Computed values

r²SCAN predicts that an O atom (neighbours Ga at 1.98 Å (which has 4 O), Zn at 2.05 Å (4 O), In at 2.16 Å (5 O), In at 2.18 Å (5 O); 2.38 Å from the defect) at an O vacancy holding one H (charge +1; as H on metal; the missing O was bonded to 1 In, 1 Ga and 2 Zn; nearest metals Ga at 1.8 Å, Zn at 2.0 Å, In at 2.1 Å, Zn at 2.7 Å and Zn at 3.0 Å) in amorphous In-Ga-Zn oxide (In:Ga:Zn = 5:1:6) (remark: such values missed their lab check; a learned potential made the glass) has a ¹⁷O quadrupolar coupling constant C_Q of -1.67 MHz and an EFG tensor asymmetry of 0.63.